Computed values

- monoclinic La₄SbP₂Se [No. 10], substitutional carbon on the phosphorus site (C(P)) (site 1 of 2), substitution level 1/8: r²SCAN mean density of states in a window of roughly ±0.4 eV centred on EF 0.275 states/eV per atom
- NaCl-type yttrium monophosphide: LDA mean density of states in a window of roughly ±0.4 eV centred on EF 0.117 states/eV per atom
- orthorhombic Ge₂Si₂C [No. 44], substitutional boron on the silicon site (B(Si)) (site 1 of 4), substitution level 1/20: GGA-PBEsol (remark: doubtful: it relaxed to a cell whose proportions differ from the given one's by over 8%) mean density of states in a window of roughly ±0.4 eV centred on EF 0.126 states/eV per atom
- HfNbTi2O8 [Pmm2], P substituting for O (site 8 of 8), 1 in 16: r²SCAN mean density of states in a window of roughly ±0.4 eV centred on EF 0.255 states/eV per atom
- LuRhSn [P31m], Ag substituting for Rh (next to 6 Lu and 3 Sn), 1 in 9: r²SCAN mean density of states in a window of roughly ±0.4 eV centred on EF 0.433 states/eV per atom
- PdRh2Se4 [Fd-3m], Ru substituting for Rh, 25% Ru: HSE mean density of states in a window of roughly ±0.4 eV centred on EF 0.435 states/eV per atom
- cubic Sc₃TlB [No. 221], neutral scandium vacancy defect (Vac(Sc)), 35-site supercell: r2SCAN+SOC mean density of states in a window of roughly ±0.4 eV centred on EF 0.822 states/eV per atom
- cubic PdAgTl₂Cl₆ [No. 225], neutral antisite thallium on the silver sublattice (Tl(Ag)), 40-site supercell: GGA-PBEsol mean density of states in a window of roughly ±0.4 eV centred on EF 0.212 states/eV per atom
- orthorhombic ordered Hf₁.₅Ti₄.₅Ga₂N [No. 69]: r²SCAN mean density of states in a window of roughly ±0.4 eV centred on EF 0.944 states/eV per atom, E_mix (ref. Ti₆Ga₂N and Hf₆Ga₂N, both P4/mmm) 8.583 meV atom⁻¹
- monoclinic Co₃NiGe₈ [No. 5], neutral cobalt vacancy defect (Vac(Co)) (site 3 of 3), 36-site supercell: r2SCAN+rVV10 mean density of states in a window of roughly ±0.4 eV centred on EF 0.321 states/eV per atom
- tetragonal TaSe₄ [No. 124]: PBEsol+SOC mean density of states in a window of roughly ±0.4 eV centred on EF 0.274 states/eV per atom
- tetragonal VRu₄Ge₃ [No. 139], neutral antisite vanadium on the ruthenium sublattice, 32-site supercell: GGA-PBEsol mean density of states in a window of roughly ±0.4 eV centred on EF 0.518 states/eV per atom, spin polarization near EF 20.43 %, total magnetization of the cell 0.852 μ_B, max. atomic spin moment ms 0.488 μ_B
- tetragonal Au₂Cu₂Sn [No. 127], substitutional aluminum on the tin site (Al(Sn)), substitution level 1/6: optB88-vdW mean density of states in a window of roughly ±0.4 eV centred on EF 0.279 states/eV per atom
- tetragonal Fe₃PtPdNi₃ [No. 99], substitutional cobalt on the palladium site (Co(Pd)), substitution level 1/4: HISS (remark: doubtful: the run may have ended in a false, metastable or unconverged electronic or spin state) mean density of states in a window of roughly ±0.4 eV centred on EF 0.230 states/eV per atom, spin polarization near EF -35.93 %, total magnetization of the cell 53 μ_B, max. atomic spin moment ms 3.393 μ_B
- ZrNi4Cu [F-43m], Pd substituting for Ni, 1 in 16: GGA-PBEsol mean density of states in a window of roughly ±0.4 eV centred on EF 0.709 states/eV per atom
- monoclinic LaYNi₂Ge₄ [No. 5], substitutional arsenic on the germanium site (As(Ge)) (site 1 of 4), substitution level 1/16: r²SCAN mean density of states in a window of roughly ±0.4 eV centred on EF 0.397 states/eV per atom